At the rev-vdW-DF2 level, acetic acid on clean Pt(111) (coverage 0.94 per nm², intact) shows a shortest O_ads–Pt_surf bond distance of 2.19 Å. According to RPBE on r²SCAN+rVV10 geometries, the short-circuited Ru/wz-AlN/Ru heterostructure with all layers (0001)-oriented (10 cation planes thick, hcp Ru strained to fit the film, abrupt single-domain model) (remark: not checked against measurements; sensitive to the k-mesh) has an out-of-plane electric field E_z inside the film (negative if antiparallel to P) of 0.9 MV/cm.